PBEsol predicts that Cd substituting for Ga in ZrAuGa2 (P4/mmm) (1 in 16) has a density of states within about 0.4 eV of the Fermi energy of 0.393 states/eV per atom.

r2SCAN predicts that ordered LaCoGe$_{0.5}$Si$_{0.5}$ (#99) has a magnetic moment per atom of 0.17 μB/atom.

HSE06 predicts that the Si$_\text{Sb}$ defect in TiV$_5$Sb$_2$ (#115) (1 out of 8) (remark: doubtful: it includes the strain energy of another functional's geometry) has a substitution energy E$_{sub}$ of -0.41 eV.

PBEsol predicts that the (100) surface of Ca3Pd2Au7 (C2/m) (13.5 Å film) has a work function of 3.96 eV.

PBEsol predicts that the Fe$_\text{Rh}$ defect in RhCu$_2$ (#164) (1 out of 9) has a density of states within about 0.4 eV of the Fermi energy of 0.738 states/eV per atom and a maximum local spin moment of 2.727 μB.

r2SCAN predicts that the (100) surface plane of CoPS (cobalt phosphosulphide) (#29) (10.7 Å slab) has an EA of 4.95 eV.

r2SCAN gives Nb substituting for Ta (site 3 of 3) in Ta3WO6 (R3) (1 in 12) a substitution energy E$_{sub}$ of -1.07 eV.

HSE06 gives LaZnSi (P63/mmc) a calculated energy band gap of 0.00 eV.

HSE06 gives the (100) surface of In4GaN5 (Imm2) (3.4 Å film) an average nearest-neighbor distance of 1.954 Å, a film thickness (nucleus to nucleus) of 3.232 Å and a shortest interatomic distance of 1.826 Å.

r2SCAN gives Fe$_2$HfSi$_2$ (#57) a magnetic moment per atom of 0.37 μB/atom.

HSE06 predicts that the (11-20) surface plane of LaFe (#166) (7.9 Å slab) has a calculated energy band gap of 0.00 eV.

BEEF-vdW predicts that the neutral Sc$_\text{i}$ defect in Sc$_6$PtTe$_2$ (#157) (27-atom supercell, elemental reference states) (remark: doubtful: it includes the strain energy of another functional's geometry) has a formation energy of 3.44 eV.

PBE0 gives the F$_\text{O}$ defect (5-fold site) in Rb$_2$Sb$_2$Al$_2$O$_7$ (#164) (1 out of 14) a calculated energy separation between the highest filled and lowest empty states of 2.247 eV, a cell spin magnetic moment of 1 μB and a maximum local spin moment of 0.501 μB.

MACE-MPA-0 (machine-learned potential) predicts that the (001) surface plane of BaCuGa$_2$ (#63) (7.1 Å slab) has an E$_{surf}$ of 0.67 J m⁻².

r2SCAN+SOC predicts that a neutral Zn-on-Zr antisite (site 2 of 2) in ScZr4Zn5 (P4/mmm) (40-atom cell, from the pure elements) (remark: doubtful: it includes the strain energy of another functional's geometry) has a formation energy of 0.73 eV.

PBEsol predicts that a neutral Y vacancy (next to 3 Te) in Y7Au2Te2 (Imm2) (33-atom cell) has a density of states within about 0.4 eV of the Fermi energy of 1.011 states/eV per atom.